Simulation summary

Task: estimate the PBEsol result for the (100) Nb5V surface [C2/m] (film 19.4 angstroms in thickness).
Answer: N(E) within ~0.2 eV of E_F 1.346 states/eV per atom

Q: What does HSE06 give for a (110) film of Zr3Fe2Cu (about 9 Å thick, with Zn for the outermost Cu)?
A: The N(E) within ~0.2 eV of E_F is 0.597 states/eV per atom.

Q: What does HSE06 give for the (10-10) Ca4Zn3Sn surface [R-3m] (film 6.0 angstroms in thickness)?
A: The N(E) within ~0.2 eV of E_F is 0.390 states/eV per atom.

Task: estimate the HSE06 result for the (001) Pt2Au2Cu3 surface [P-1] (film 12.3 angstroms in thickness).
Answer: N(E) within ~0.2 eV of E_F 0.275 states/eV per atom

Q: What does HSE06 give for the (100) CoPdNi surface [C2/m] (film 10.6 angstroms in thickness)?
A: The N(E) within ~0.2 eV of E_F is 0.289 states/eV per atom, the degree of spin polarisation around E_F is -21.61 % and the highest spin magnetic moment among all atomic sites is 2.269 μ_B.

Q: What does PBEsol give for YNi2CuGa4 [R-3m]?
A: The N(E) within ~0.2 eV of E_F is 0.426 states/eV per atom, the modulus of rigidity (Hill average) is 42.43 GPa, the Young's modulus E in the Hill approximation is 113.1 GPa, the stiffness matrix element C11 is 214.2 GPa, the stiffness matrix element C12 is 96.38 GPa and the stiffness matrix element C13 is 67.25 GPa.

Q: What does PBEsol give for a (11-20) film of CaNiSi2 (about 8 Å thick (on the ordered crystal's own axes), with Sr for the outermost Ca)?
A: The N(E) within ~0.2 eV of E_F is 0.432 states/eV per atom.

Q: What does r²SCAN+SOC give for the (001) Hf2ZrCN2 surface [Immm] (film 9.7 angstroms in thickness)?
A: The N(E) within ~0.2 eV of E_F is 0.448 states/eV per atom.

Task: estimate the PBEsol result for a (100) film of Fe3Ir8 (about 8 Å thick ({510} on the underlying cubic axes), with Pt for the outermost Ir).
Answer: N(E) within ~0.2 eV of E_F 1.290 states/eV per atom, degree of spin polarisation around E_F -3.50 % and highest spin magnetic moment among all atomic sites 2.673 μ_B

Task: estimate the optPBE-vdW result for the (100) La3Zn2Sn2 surface [Immm] (film 8.9 angstroms in thickness).
Answer: N(E) within ~0.2 eV of E_F 1.207 states/eV per atom

Q: What does r2SCAN give for the (101) In4Sn surface [P4/nbm] (film 9.2 angstroms in thickness)?
A: The N(E) within ~0.2 eV of E_F is 0.387 states/eV per atom.

Q: What does HSE06 give for the (100) Ag2CuSnTe4 surface [I-42m] (film 9.2 angstroms in thickness)?
A: The N(E) within ~0.2 eV of E_F is 0.306 states/eV per atom.